Computed values

ZrCl4 adsorbed on a full inhibitor layer of (dimethylamino)trimethylsilane (bound by SiMe3(NMe2) + H* → SiC3H9* + C2H7N; 2.5 per nm²) on amorphous HfO2 with 6.7 OH per nm² (1.19 nm² cell) was studied in transition-state theory on HSE06-D3(BJ)//r2SCAN+rVV10 (remark: not checked against measurements; one patch of a glass that a learned potential made; with estimated vibrations), where its activation energy of non-dissociative desorption at 250 °C (Arrhenius) equals 1.47 eV, its log10 k_des (k_des in s⁻¹) for desorption of the intact molecule at 150 °C equals 1.5, its log10 k_des (k_des in s⁻¹) for desorption of the intact molecule at 250 °C equals 4.9 and its log10 k_des (k_des in s⁻¹) for desorption of the intact molecule at 350 °C equals 7.1.